With r2SCAN, we obtain for Li₄SrN₂ (P4₂/mnm) a net moment of 0.00 μB/atom.
Calculations on Mn₂FeWO₆ (R3) with r2SCAN yield a density of 6.72 g/cm³, an energy above competing phases of 78 meV/atom and a cohesive energy of 5.59 eV/atom.
Calculations on Li₃PtPb (P-6) with r2SCAN yield a volume of 18.6 Å³/atom.
Calculations on CdFeBr₄ (R-3m) with r2SCAN+rVV10 yield an energy of formation of -0.86 eV/atom.